Simulation summary

Sc4RhZn [F-43m] by r²SCAN → electrons per atom (filled shells, Sc 3d) 1.9, band centre from the Fermi level (filled shells, Sc 3d) -1.42 eV, electrons per atom (filled shells, Rh 4d) 8.5, band centre from the Fermi level (filled shells, Rh 4d) -2.94 eV, electrons per atom (filled shells, Zn 3d) 9.9, band centre from the Fermi level (filled shells, Zn 3d) -7.10 eV
Ba4Ga4SnSe12 [P-421c] by r²SCAN+rVV10 → electrons per atom (filled shells, Ba 5p) 6.0, band centre from the valence band top (filled shells, Ba 5p) -12.32 eV, electrons per atom (filled shells, Ga 4s) 1.0, band centre from the valence band top (filled shells, Ga 4s) -7.10 eV, electrons per atom (filled shells, Ga 4p) 1.8, electrons per atom (filled shells, Sn 5s) 1.3
Dy2Co3Si5 [#15] by r²SCAN → electrons per atom (filled shells, Dy 5d) 2.5, band centre from the Fermi level (filled shells, Dy 5d) -3.25 eV, electrons per atom (filled shells, Co 3d) 8.0, band centre from the Fermi level (filled shells, Co 3d) -2.07 eV, electrons per atom (filled shells, Si 3p) 2.8, band centre from the Fermi level (filled shells, Si 3p) -4.03 eV
ordered K2.5Na0.5OCl [#38] by r²SCAN+rVV10 → electrons per atom (filled shells, K 3p) 6.0, band centre from the valence band top (filled shells, K 3p) -13.78 eV, electrons per atom (filled shells, O 2p) 5.4, band centre from the valence band top (filled shells, O 2p) -0.51 eV, electrons per atom (filled shells, Cl 3p) 5.7, band centre from the valence band top (filled shells, Cl 3p) -4.18 eV
Ba3NpS6 [#167] by r²SCAN+rVV10 → electrons per atom (filled shells, Ba 5p) 6.0, band centre from the valence band top (filled shells, Ba 5p) -11.98 eV, electrons per atom (filled shells, Np 6d) 2.9, electrons per atom (filled shells, Np 5f) 3.9, band centre from the valence band top (filled shells, Np 5f) -1.17 eV, electrons per atom (filled shells, S 3p) 4.8
Cs2PtBr3Cl [Amm2] by r²SCAN+rVV10 → electrons per atom (filled shells, Cl 3p) 5.5, band centre from the valence band top (filled shells, Cl 3p) -2.74 eV
AlNb4Te4Se4 [#216] by r²SCAN+rVV10 → electrons per atom (filled shells, Al 3p) 1.9, electrons per atom (filled shells, Nb 4d) 4.1, band centre from the valence band top (filled shells, Nb 4d) -2.36 eV, electrons per atom (filled shells, Te 5s) 1.7, band centre from the valence band top (filled shells, Te 5s) -11.21 eV, electrons per atom (filled shells, Te 5p) 4.4
Hg2Zn2O2(SeO4)2·H2O [Pbcm] by r²SCAN → electrons per atom (filled shells, Hg 5d) 9.8, band centre from the valence band top (filled shells, Hg 5d) -4.74 eV, electrons per atom (filled shells, Zn 3d) 9.9, band centre from the valence band top (filled shells, Zn 3d) -3.91 eV, electrons per atom (filled shells, H 1s) 0.4, band centre from the valence band top (filled shells, H 1s) -7.06 eV
BaAg6In12 [#166] by r²SCAN → electrons per atom (filled shells, In 5p) 2.1, band centre from the Fermi level (filled shells, In 5p) -3.28 eV
AgCu2MgO2(SeO4)2 [#1] by r²SCAN+U → electrons per atom (filled shells, Ag 4d) 9.9, band centre from the valence band top (filled shells, Ag 4d) -1.17 eV, electrons per atom (filled shells, Cu 3d) 9.1, band centre from the valence band top (filled shells, Cu 3d) -3.85 eV, electrons per atom (filled shells, Se 4p) 1.4, band centre from the valence band top (filled shells, Se 4p) -6.71 eV
HfFeRuAl [F-43m] by r²SCAN → electrons per atom (filled shells, Al 3p) 2.3, band centre from the Fermi level (filled shells, Al 3p) -3.29 eV
BiPO4 [#141] by r²SCAN → electrons per atom (filled shells, O 2p) 5.0, band centre from the valence band top (filled shells, O 2p) -2.63 eV
MnPt15In4 [#123] by r²SCAN → electrons per atom (filled shells, Mn 3d) 5.5, band centre from the Fermi level (filled shells, Mn 3d) -2.83 eV, electrons per atom (filled shells, Pt 5d) 9.0, band centre from the Fermi level (filled shells, Pt 5d) -3.20 eV, electrons per atom (filled shells, In 5s) 1.2, band centre from the Fermi level (filled shells, In 5s) -6.43 eV
ZnS [P3m1] by r²SCAN → electrons per atom (filled shells, Zn 3d) 10, band centre from the valence band top (filled shells, Zn 3d) -6.14 eV, electrons per atom (filled shells, S 3p) 5.2, band centre from the valence band top (filled shells, S 3p) -2.63 eV
La2RhSn6 [#38] by r²SCAN → electrons per atom (filled shells, Sn 5s) 1.4, band centre from the Fermi level (filled shells, Sn 5s) -7.19 eV, electrons per atom (filled shells, Sn 5p) 2.6, band centre from the Fermi level (filled shells, Sn 5p) -2.46 eV
LuRhAl [#62] by r²SCAN → electrons per atom (filled shells, Al 3p) 2.1, band centre from the Fermi level (filled shells, Al 3p) -3.09 eV
Y4Sc3S8 [#12] by r²SCAN → electrons per atom (filled shells, Y 4d) 2.1, electrons per atom (filled shells, Sc 3d) 1.8, band centre from the Fermi level (filled shells, Sc 3d) -3.41 eV, electrons per atom (filled shells, S 3p) 4.7, band centre from the Fermi level (filled shells, S 3p) -5.04 eV
Rb3AsSe16 [#203] by r²SCAN+rVV10 → electrons per atom (filled shells, Rb 4p) 6.0, band centre from the valence band top (filled shells, Rb 4p) -10.39 eV, electrons per atom (filled shells, As 4s) 1.5, band centre from the valence band top (filled shells, As 4s) -12.26 eV, electrons per atom (filled shells, As 4p) 3.0, electrons per atom (filled shells, Se 4p) 4.2
Ag3SbCl2F6 [#12] by r²SCAN → electrons per atom (filled shells, Ag 4d) 9.9, band centre from the valence band top (filled shells, Ag 4d) -1.77 eV, electrons per atom (filled shells, Sb 5s) 0.6, band centre from the valence band top (filled shells, Sb 5s) -10.18 eV, electrons per atom (filled shells, Sb 5p) 0.8, band centre from the valence band top (filled shells, Sb 5p) -7.07 eV
La3Ir2Cu4 [#12] by r²SCAN → electrons per atom (filled shells, Cu 3d) 9.7, band centre from the Fermi level (filled shells, Cu 3d) -3.10 eV
Sc5PtZn4 [#123] by r²SCAN → electrons per atom (filled shells, Sc 3d) 2.1, band centre from the Fermi level (filled shells, Sc 3d) -1.83 eV, electrons per atom (filled shells, Pt 5d) 9.0, band centre from the Fermi level (filled shells, Pt 5d) -3.89 eV, electrons per atom (filled shells, Zn 3d) 9.9, band centre from the Fermi level (filled shells, Zn 3d) -7.25 eV
ordered Ba0.2Sr0.8FeO3 [#65] by r²SCAN+U → electrons per atom (filled shells, Ba 5p) 5.9, band centre from the Fermi level (filled shells, Ba 5p) -10.20 eV, electrons per atom (filled shells, Fe 3d) 5.6, band centre from the Fermi level (filled shells, Fe 3d) -6.03 eV, electrons per atom (filled shells, O 2p) 5.1, band centre from the Fermi level (filled shells, O 2p) -2.51 eV
LaYCo17 [#160] by r²SCAN → electrons per atom (filled shells, La 5d) 2.7, band centre from the Fermi level (filled shells, La 5d) -2.92 eV, electrons per atom (filled shells, La 4f) 0.2, band centre from the Fermi level (filled shells, La 4f) -1.99 eV, electrons per atom (filled shells, Y 4d) 2.3, band centre from the Fermi level (filled shells, Y 4d) -2.73 eV
CrSbSe3 [P21/m] by r²SCAN+rVV10 → electrons per atom (filled shells, Cr 3d) 4.7, band centre from the valence band top (filled shells, Cr 3d) -2.79 eV, electrons per atom (filled shells, Sb 5s) 1.9, band centre from the valence band top (filled shells, Sb 5s) -9.22 eV, electrons per atom (filled shells, Sb 5p) 2.5, electrons per atom (filled shells, Se 4p) 4.5